First-principles data

Compound	Space group	Case	measured	Theory	Remark	Result
RuCrSb2	Pmc21	spins up-down-up-down	-	r2SCAN	-	density of states within about 0.4 eV of the Fermi energy 0.559 states/eV per atom; maximum site-projected spin moment 3.378 Bohr magnetons
PbGe2SSe2	Imm2	at a pressure of 6 GPa	-	LAK	-	onset of the high-absorption region (α ≥ 10/μm) 1.398 eV; reflectance at 589 nm 49.24 %; k at 589 nm 1.964; refractive index at a wavelength of 193 nm 1.066; k at 193 nm 1.995
Al4B3As7	R3m	-	-	PET-OMAD-S (machine-learned potential)	-	frequency of the lowest Γ-point optical mode (negative values denote imaginary frequencies) 41.47 cm^-1
LiTaS3	Pnma	+3% biaxial strain in the (010) plane	-	PET-OMAD-S (machine-learned potential)	doubtful: the cell's symmetry or starting geometry may have kept it from a lower structure	cell volume per atom 19.2 Å³ per atom
ordered SnZn0.5Cd0.5Te2	P3m1	(0001) biaxial strain, ε = +1%	-	r2SCAN+rVV10	-	strain-induced change in total energy 1.251 meV per atom; mean in-plane normal stress in the tension-positive convention 0.629 GPa
PbBF5	Pmn2_1	-	-	PBEsol	-	cell volume per atom 12.3 Å³ per atom
Cd2Al2Se3Te2	P-3m1	-	-	vdW-DF	-	formation energy per atom -0.66 eV per atom
HfPdPb	Pnma	on the lattice of HfCuPb	-	r2SCAN	-	mean nearest-neighbor separation 2.679 Å; average nearest-neighbor distance at the 9-coordinate Pd site 2.838 Å
CB4Cl6O	R3m	at a pressure of 1.5 GPa	-	HSE06+D3	-	calculated lowest direct band-gap energy E_dir 5.373 eV
CuNi2Se4	C2/m	-	-	PBEsol	-	calculated E_gap 0.00 eV
Nb5Mn	P4/mmm	uniaxial strain ε = -1% along [100]	-	optB88-vdW	-	calculated E_gap 0.00 eV
Be4CdTe5	P3m1	-	-	r2SCAN	-	conduction-band effective mass 0.66 m_0
rhombohedral LaCoO3	-	(0001) biaxial strain, ε = -0.5%	unstrained LaCoO3 (perovskite, R-3c): density 7.3 g/cm³ (from unit-cell volume); unstrained LaCoO3 (rhombohedral perovskite, R-3c): a = 5.446, c = 13.21 Å (powder, from acetate gel, fired at 600 C, XRD)	r2SCAN	-	unit-cell parameter a 5.401 Å; lattice parameter c 13.02 Å; calculated density 7.449 g/cm³; mean nearest-neighbor separation 2.018 Å; shortest Co nearest-neighbour distance 1.923 Å; distance from Co to its farthest first-shell neighbor 1.923 Å
Hf2InN	R-3m	-	-	PBEsol	-	cell volume per atom 16.4 Å³ per atom
LiCaFe2F7	Imma	-	-	PBE+U	-	maximum site-projected spin moment 3.790 Bohr magnetons
Y3TiCo8	R3m	at 5 GPa	-	r2SCAN	doubtful	magnetic moment per atom 0.60 Bohr magnetons per atom